DFT results

DFT-PBEsol gives monoclinic Sn2NiCu2Ag3 [No. 6] (ε_biax = +4.5% in the (001) plane) a density of states within about 0.2 eV of the Fermi level of 0.372 states/eV per atom, an energy relative to the unstrained cell of 28.23 meV/atom and a mean in-plane stress, positive in tension of 6.123 GPa.
DFT-PBEsol gives Nb2WMo2 [I4/mmm] (-4.5% uniaxial strain along [100]) a density of states within about 0.2 eV of the Fermi level of 0.543 states/eV per atom.